First-principles data

Calculations on cubic F7 Ni1 Tl4 in F$\bar{4}$3m with r²SCAN yield a magnetic moment per atom of 0.08 μB per atom.
With PBE0@PBE, we obtain for trigonal Ge2 Lu2 O5 in P$\bar{3}$m1 a theoretical E$_g$ of 2.24 eV.
Calculations on tetragonal O2 Zr1 in P4$_2$/nmc (under uniaxial strain of +3% in the [110] direction) with PBE0@PBE yield a theoretical lowest direct band-gap energy E$_{dir}$ of 6.628 eV. Experiment gives O2 Zr1 (tetragonal, P42/nmc) a smallest direct gap of 5.87 eV (film, nanostructure, 5 nm layers in Al2O3 nanolaminate, Al2O3 absorption subtracted, optical transmission and reflection).
With PBE0, we obtain for monoclinic Mo3 O12 W1 in Pm a theoretical E$_g$ of 3.35 eV.
With RPBE, we obtain for trigonal S2 Se1 Sn3 in P$\bar{3}$m1 (under uniaxial strain of +1% in the [11$\bar{2}$0] direction, other dimensions fixed) a theoretical E$_g$ of 0.00 eV.
With revTPSS, we obtain for tetragonal Al2 Nb1 Ni1 in I$\bar{4}$m2 an electronic density of states near the Fermi level (within about 0.2 eV) of 0.851 states/eV per atom and an average v$_F$ of 2.905 10⁵ m/s.
With PBE, we obtain for orthorhombic Al1 Ga1 In1 P3 in Imm2 a bulk elastic modulus of 72 GPa.
Calculations on stishovite (SiO2) in P42/mnm (+1.5% shear strain between [110] and [001]) with PBEsol (remark: doubtful: differences from other cells or methods may come from unequal k-meshes, smearings or other settings) yield a static k value of 10.6. Measurements on unstrained SiO2 (phase not stated) find a static permittivity of 3.9.
Calculations on rhombohedral Cu8 Hf1 Sc3 in R3m with LDA yield a formation energy from the elements of -0.19 eV atom⁻¹.
With HSE03, we obtain for hexagonal In1 Se1 in P6$_3$/mmc a theoretical E$_g$ of 0.00 eV. In experiments on In1 Se1 (layered), the band gap is 1.29 eV (indirect).
With r²SCAN, we obtain for monoclinic Hf1 Se8 Sn2 Zr1 in C2 (-3% biaxial strain parallel to (010), zero out-of-plane strain) (remark: doubtful) a hole conductivity effective mass (directional harmonic mean) of 0.625 mₑ.
Calculations on trigonal Lu1 O3 Y1 in P3m1 (-1% biaxial strain parallel to (0001)) with PET-OMat-S (machine-learned potential) yield an atomic volume of 13.1 Å^3/atom.
With PBE+D3(BJ), we obtain for orthorhombic Ir1 S4 Ta1 in Pmn2$_1$ (+0.8% biaxial strain parallel to (001)) an a-axis lattice constant of 3.489 Å, a unit cell dimension b of 11.32 Å, a c lattice constant of 11.42 Å, a mass per unit volume of 7.385 g/cm³, an avg. NN distance r$_{NN}$ of 2.393 Å and a minimum distance from S to its nearest neighbors of 2.343 Å.
Calculations on rhombohedral Cr3 Fe1 Si4 in R3 with LAK (remark: doubtful: it includes the strain energy of another functional's geometry) yield a formation energy from the elements of 0.02 eV atom⁻¹.
With LDA, we obtain for CdMnTe2 in R3m (-2.25% uniaxial strain along [11-20]) (remark: not the ground state) a highest spin moment of any atom of 4.768 μ_B.
With PBE, we obtain for monoclinic Hf2 S1 Se3 in Cm (remark: doubtful) a conduction-band effective mass of 0.45 mₑ.
With PBE+D3, we obtain for trigonal Ga4 N3 P1 in P3m1 an atomic volume of 13.9 Å^3/atom.
Calculations on hexagonal La1 Ru3 Si2 in P6/mmm with PBEsol (remark: without LO-TO splitting) yield a highest optical phonon frequency at Γ of 433 cm-1.
With PBE+rVV10L, we obtain for Sn3GeO8 in C2/m a hole conductivity effective mass (directional harmonic mean) of 1.492 mₑ.
With rev-vdW-DF2, we obtain for MoVS4 in P-6m2 (at 1.5 GPa) an atomic volume of 16.9 Å^3/atom.
With MACE-MPA-0 (machine-learned potential), we obtain for Pb2RuHfO6 in I4/m an atomic volume of 13.5 Å^3/atom.
With PBE, we obtain for tetragonal Cs1 N2 in I4/mmm an atomic volume of 26.3 Å^3/atom.
With PBEsol, we obtain for InGaAl2N4 in Pm (+1.5% uniaxial strain along [100]) a static k value of 10.2.
With MACE-MPA-0 (machine-learned potential), we obtain for a 2D sheet of S2 Zr1 (-1% in-plane biaxial strain) a lowest optical-branch frequency at the BZ center (negative for an imaginary mode) of 180.2 cm-1.